Computed values

We ran r2SCAN+rVV10 on one silver atom on an unsupported, defect-free monolayer of 1T-HfSe2 (at the saddle point for penetration through the sheet) (remark: the spin state depends on the k-mesh) and found that its Hirshfeld moment of Ag is 0.00 μB and its net spin moment is 1 μB.

When single Ag atom on suspended pristine single-layer 1H-MoS2, 6% biaxial tension applied (where the atom settles on the sheet) is calculated with r2SCAN+rVV10 (remark: the spin state depends on the k-mesh), the Hirshfeld moment of Ag is 0.00 μB and the net spin moment is 1 μB.

When single Ag atom on S-deficient freestanding monolayer 1T-ZrS2, one S atom removed from the top surface (adatom site after deposition from below) is calculated with r2SCAN+rVV10 (remark: the spin state depends on the k-mesh), the Hirshfeld moment of Ag is 0.00 μB and the net spin moment is 1 μB.

We ran r2SCAN+rVV10 on single Ag atom on freestanding graphene containing a C monovacancy at 4% biaxial tension (where the atom settles on the sheet) (remark: the spin state depends on the k-mesh) and found that its Hirshfeld moment of Ag is 0.17 μB and its net spin moment is 1 μB.